[r2SCAN+rVV10] α-cristobalite SiO2(101) with 4.9 single silanols per nm², surface O atom (bonded to H and Si, and to Ru of the adsorbate; 0.3 Å below the adsorbate-free surface's top heavy atom) beside the adsorbed product of the step O-Ru(C5H5)* + H2O → O-Ru(OH)* + CpH (earlier: RuCp2 binds at O-H and loses Cp as CpH), coverage 0.61 per nm² (remark: another spin state is lower; the product may have lower forms): bond length d(O-H) = 0.97 angstrom, bond length d(O-Si) = 1.67 angstrom, oxygen–ruthenium bond distance to the adsorbate = 2.15 angstrom